First-principles data

Mg3Zr2In3 [Pmmm] was studied in DFT-r2SCAN, where its stiffness matrix element C11 equals 140 GPa, its stiffness matrix element C12 equals 54.5 GPa, its stiffness matrix element C13 equals 44.6 GPa, its stiffness matrix element C22 equals 136 GPa, its stiffness matrix element C23 equals 37.5 GPa and its stiffness matrix element C33 equals 133 GPa.

rhombohedral Ca3Zn2Al7 [No. 166] was studied in DFT-r2SCAN, where its spectral reflectance R(λ) at 450 nm equals 64 %, its spectral reflectance R(λ) at 550 nm equals 65 %, its spectral reflectance R(λ) at 633 nm equals 65 % and its spectral reflectance R(λ) at 650 nm equals 65 %.

rhombohedral Cs3Na3MnCl8 [No. 166] was studied in r²SCAN+U+rVV10, where its formation energy equals -2.03 eV per atom.

Within r²SCAN+rVV10, monoclinic Rb3PrAc2S6 [No. 12] is found to have a me* of 0.61 m_0.